Y₄P₃Se (I4/mmm, #139)
functional: anisotropic Eliashberg theory in r2SCAN
anisotropic Eliashberg Tc (r2SCAN, with any spin-orbit correction): 0.0 K

AgRuLa₃ (Pnma, #62)
functional: anisotropic Eliashberg theory in r2SCAN
anisotropic Eliashberg Tc (r2SCAN, with any spin-orbit correction): 2.6 K

Al₃ZnSc₄ (R3̄m, #166)
functional: anisotropic Eliashberg theory in r2SCAN
anisotropic Eliashberg Tc (r2SCAN, with any spin-orbit correction): 0.0 K

Sc3Ni2Si3 (Cmcm)
functional: anisotropic Eliashberg theory in r2SCAN
anisotropic Eliashberg Tc (r2SCAN, with any spin-orbit correction): 0.0 K

BePd₆Ca₂ (Fm3̄m, #225)
functional: anisotropic Eliashberg theory in r2SCAN
anisotropic Eliashberg Tc (r2SCAN, with any spin-orbit correction): 0.0 K

Zn₃CaSr (Cmcm, #63), spin-orbit: if heavy
functional: anisotropic Eliashberg theory in r2SCAN
anisotropic Eliashberg Tc (r2SCAN, with any spin-orbit correction): 1.4 K

Pd7Ga (Fm-3m)
functional: anisotropic Eliashberg theory in r2SCAN
anisotropic Eliashberg Tc (r2SCAN, with any spin-orbit correction): 0.1 K

Ti₃MgN (Pm3̄m, #221)
functional: anisotropic Eliashberg theory in r2SCAN
anisotropic Eliashberg Tc (r2SCAN, with any spin-orbit correction): 0.2 K

Ti₂CN (R3̄m, #166), spin-orbit: if heavy
functional: anisotropic Eliashberg theory in r2SCAN
anisotropic Eliashberg Tc (r2SCAN, with any spin-orbit correction): 2.4 K

Ni₄Sc₃As₄ (Immm, #71)
functional: anisotropic Eliashberg theory in r2SCAN
anisotropic Eliashberg Tc (r2SCAN, with any spin-orbit correction): 0.0 K

Nb₃Sc₂Ge₃ (Amm2, #38)
functional: anisotropic Eliashberg theory in r2SCAN
anisotropic Eliashberg Tc (r2SCAN, with any spin-orbit correction): 0.2 K

In₃Pd₂Mg (Cmcm, #63)
functional: anisotropic Eliashberg theory in r2SCAN
anisotropic Eliashberg Tc (r2SCAN, with any spin-orbit correction): 0.0 K